PtAs2 (space group P-3m1), started as C2/m / DFT-LDA (remark: doubtful: it includes the strain energy of another functional's geometry) / ΔE relative to the pyrite structure 343.8 meV per atom
RuS₂ (space group Pnnm) / LDA (VWN) (remark: doubtful: it includes the strain energy of another functional's geometry) / ΔE relative to the pyrite structure 43.75 meV per atom
PdSe₂ (space group P6₃/mmc) / PET-MAD-S 1.6 (machine-learned potential) (remark: doubtful: it includes the strain energy of another functional's geometry) / ΔE relative to the pyrite structure 281.7 meV per atom
RuSe₂ (space group Pnnm) / DFT-LDA / ΔE relative to the pyrite structure 27.90 meV per atom